[ωB97M(2)//PBE0-D3(BJ)] gas-phase reaction SiCl3Br → SiCl2Br + Cl: bond dissociation energy at 298 K (as an enthalpy) = 452.5 kJ/mol
[DFT-r2SCAN] B2MgNi3 (P6422, No. 181), r2SCAN structure: (ρ₀λ)_a, constant mean free path = 55.9 ×10⁻¹⁶ Ω m², ρ₀λ product along c (constant mean free path approximation) = 27.5 ×10⁻¹⁶ Ω m², resistivity × mean free path (constant MFP, based on direction-averaged conductivity) = 41.6 ×10⁻¹⁶ Ω m²
[RPBE//rev-vdW-DF2] dissociation of Al(Me-amd)I* into Al(Me-amd)* and I* on Al/Ir-terminated IrAl(110), Me-amd: N,N'-dimethylacetamidinate (remark: this method puts whole depositions too far uphill): reaction energy E_rxn, non-interacting separate adsorbates = -0.37 eV
[a collision-limit estimate on PBE0-D3(BJ)] gas-phase reaction Ni(CO)3(NMe3) → Ni(CO)3 + NMe3 (remark: not checked against measurements; at the collision or kT/h limit): maximum possible log10 k∞ at 400 °C, k∞ in s⁻¹ = 13.1
[RPBE//r2SCAN+rVV10] initially bare Cu(110), after adsorbing 2.8 O per nm², reaction H2O(g) → O(surface) + H2(g), 0.72 nm² cell (remark: r2SCAN+rVV10 missed its lab check; a rebuilt layer, which a real surface needn't reach): mean energy change of the reaction on going from zero to this coverage = 0.95 eV
[HSE06 on r2SCAN geometries] amorphous In-Ga-Zn oxide (In:Ga:Zn = 1:3:2), Zn atom (bonded to 4 O; 3.25 Å from the defect) at an O vacancy holding one H (charge +1; as H on metal; the missing O was bonded to 1 In, 1 Ga and 1 Zn; nearest metals Zn at 1.8 Å, In at 2.2 Å, Ga at 2.7 Å, Zn at 3.3 Å and Zn at 3.7 Å) (remark: such values missed their lab check; a learned potential made the glass): ⁶⁷Zn quadrupole coupling constant (C_Q) = 15.5 MHz
[r2SCAN ΔSCF on r2SCAN+rVV10 geometries] amorphous HfO2 surface with OH at an areal density of 6.7 nm⁻², surface Hf atom (bonded to 6 O, and to O of the adsorbate; 3.1 Å below the adsorbate-free surface's top heavy atom; one of 2 alike) beside adsorbed atomic O, coverage 0.84 per nm² (remark: its lab check passed, but had no case like this; one small patch, and a learned potential made the glass; a bond of the surface opens; less sure for a transition metal in a compound): Hf 4f7/2 CLS relative to the substrate component = 0.23 eV, initial-state part of BE(Hf 4f7/2) − BE(substrate Hf 4f7/2) = 0.10 eV, screening component of the substrate-referenced hafnium 4f7/2 binding-energy shift = 0.13 eV
[harmonic transition-state theory on rev-vdW-DF2] AlH(hfac)(a) → AlH(a) + hfac(a) on the rhodium (111) surface, hfac: hexafluoroacetylacetonate (remark: this method missed its lab check on barriers; only an estimate, as no saddle converged): log10(kf/s⁻¹) at 200 °C = -4.2, log10(kf/s⁻¹) at 300 °C = -1.1, log10(kf/s⁻¹) at 400 °C = 1.0, log10 of the reverse rate coefficient in s⁻¹ per surface site at 300 °C, for unit coverages of the reacting species = 10.1
[LAK on r2SCAN geometries] a-InGaZnO4, O atom (bonded to 1 In, 1 Ga and 1 Zn; to 1 In, 2 Ga and 1 Zn without the defect; 1.29 Å from the defect) at an O vacancy (charge +2; the missing O was bonded to 2 In and 1 Zn; nearest metals In at 2.2 Å, Ga at 2.4 Å, Zn at 2.7 Å, Ga at 3.0 Å and In at 3.0 Å) (remark: such values missed their lab check; a learned potential made the glass): ¹⁷O C_Q = 4.11 MHz
[HSE06 on r2SCAN geometries] amorphous In-Ga-Zn oxide (In:Ga:Zn = 4:1:1), O atom (bonded to 3 In and 1 Zn at 2.05 to 2.25 Å), defect-free, quenched sample 1 (remark: such values missed their lab check; a learned potential made the glass): ¹⁷O C_Q = 1.14 MHz
[G0W0 from r2SCAN + r2SCAN relaxation energies] Si2ON2 (Cmc21), La on Si's site (remark: the carriers may be the host's own; less sure for a partly filled d or f shell; a charge may not be stable; the host's gap may be too narrow; not converged with the cell's size; not checked against measurements): double acceptor level (−/2−) above Ev = 7.01 eV
[HSE06 on r2SCAN geometries] silicon (Fd-3m, No. 227), extrinsic stacking fault (ESF) on (111), repeated every 50 Å: computed Eg without the fault = 1.139 eV
[transition-state theory on rev-vdW-DF2//r2SCAN+rVV10 (no better than guessing on published processes)] Mo(110), with half a layer of O in threefold hollows (2×1) versus amorphous SiO2 with 4.1 OH per nm², initial uptake of HfCl4 with no inhibitor, precursor at 10 Pa (remark: this method missed its lab check on sticking probabilities; first steps on ideal surfaces, not a film's selectivity; one patch of a glass that a learned potential made; the slab has a lower form; this approach missed its lab check on selectivity; uptake on O-covered Mo may be too high): log10 of the uptake rate on O-covered Mo over that on SiO2 (150 °C) = 0.1, log10 of the uptake rate on O-covered Mo over that on SiO2 (250 °C) = 0.4, log10 of the uptake rate on O-covered Mo over that on SiO2 (350 °C) = 0.9
[harmonic transition-state theory on optB88-vdW//rev-vdW-DF2] reaction MoCp(CO)2(NO)* → Mo(CO)2(NO)* + (Cp)* on Mo(321) precovered with 1.8 (Cp) per nm², 1.67 nm² cell (remark: the same calculation in rev-vdW-DF2 missed its lab check on clean surfaces' barriers; the barrier may be far too high, as the path may not begin at the reactant's lowest pose; may be too fast, as any rise to the separated fragments isn't counted): log10 of the reactive sticking coefficient at 300 °C, neglecting site blocking by the layer = 0.0
[PBE0-D3(BJ)] gaseous TaOCl3: Ta-O internuclear separation (center-ligand) = 1.695 Å, Ta-Cl internuclear separation (center-ligand) = 2.271 Å, intrinsic atomic orbital (IAO) charge of the central Ta atom = 1.44 e, q_Bader(Ta), central atom = 2.58 e
[ωB97M-V without VV10//ωB97X-D3(BJ)] gaseous MgO, name: magnesium monoxide (remark: spin-contaminated): dipole moment μ = 3.46 D